Simulation summary

SnHfBaTe5 [#139] / r2SCAN meta-GGA (remark: the magnetic order is undecided) / net spin moment 0.03 μB per atom
V2BiO5 [#14] / r2SCAN+U / atomic volume 12.1 Å³/atom
RuMg3O5 [#12] / r2SCAN meta-GGA / atomic volume 10.2 Å³/atom
TaSnAlO6 [#102] / r2SCAN+rVV10 / calculated direct band gap 2.83 eV
ScMg3N3 [#10] / r2SCAN meta-GGA / calculated density 2.91 g/cm^3 / decomposition energy ΔEd (compound minus competing phases) 115 meV/atom / E_coh 4.53 eV/atom
Lu2MgTaO5N [Pc] / r2SCANh / calculated direct band gap 4.93 eV / calculated energy gap including spin-orbit interaction 4.90 eV / calculated density 9.30 g/cm^3 / decomposition energy ΔEd (compound minus competing phases) 64 meV/atom
Nd3Tb3CrBiTe [P-6] / r2SCAN meta-GGA / atomic volume 30.4 Å³/atom
BeSc2SiN4 [P21] / r2SCAN meta-GGA / calculated energy band gap 1.94 eV
RhNa3O2 [#72] / r2SCAN meta-GGA (remark: the magnetic order is undecided) / net spin moment 0.00 μB per atom
TaSiO4 [Pnma] / r2SCAN meta-GGA / calculated density 6.58 g/cm^3 / decomposition energy ΔEd (compound minus competing phases) 114 meV/atom / E_coh 6.86 eV/atom
FeBiO3 [#198] / r2SCAN+U, by a search for non-collinear orders / M_tot (noncollinear) 0.00 μB per formula unit
CoFe4Li4As5 [#85] / r2SCAN meta-GGA / bulk modulus 44 GPa
Zn2Ca3S5 [#62] / r2SCAN meta-GGA / calculated density 3.13 g/cm^3 / decomposition energy ΔEd (compound minus competing phases) 55 meV/atom / E_coh 4.20 eV/atom
In2Ag2Te3S [#5] / r2SCAN+rVV10 / net spin moment 0.00 μB per atom
W2IrRh3O12 [#35] / r2SCANh / calculated energy band gap 0.64 eV
Sn3Co3As4 [#225] / r2SCAN+rVV10 / calculated energy band gap 0.00 eV
Ni6O5F2 [R-3m] / HSE06+D3 / calculated direct band gap 4.89 eV / calculated density 6.30 g/cm^3 / decomposition energy ΔEd (compound minus competing phases) 37 meV/atom
Ag2RhSiSe5 [C2/m] / HSE06+D3 / formation energy per atom -0.40 eV/atom
MgB2C2 [Pnnm] / r2SCAN+rVV10 / calculated energy band gap 1.52 eV
MgVCrCuZnSn [Cm] / r2SCAN meta-GGA / atomic volume 16.1 Å³/atom
CrIn2O3 [#14] / r2SCAN+U / calculated density 6.06 g/cm^3 / decomposition energy ΔEd (compound minus competing phases) 69 meV/atom / DOS at the Fermi level 0.04 per eV per atom
Cu3AlAs2 [P3m1] / r2SCAN+rVV10 / formation energy per atom -0.11 eV/atom
Co4Sn [R-3m], double counting: fixed, bands: r2scan, kelvin: 600 / r2SCAN+DMFT at 600 K with a fixed double counting / percentage of magnetic-ion-derived states at the poorer edge of the DMFT gap Eg, reported as 0 if Eg is zero or set by a wide band 0.00 %
Ti8Mg6N7 [#164] / r2SCAN meta-GGA / formation energy per atom -1.30 eV/atom